Ni4Al3In [Im-3m] was studied in DFT-r2SCAN, where its lattice constant a equals 5.874 Å.
Within DFT-PBEsol, CdZnSe2 [R3m] is found to have a lattice constant a of 4.127 Å, a lattice constant c of 20.41 Å, a density of 5.555 g/cm³, a mean distance to the nearest neighbour of 2.488 Å and a shortest distance between two atoms of 2.433 Å.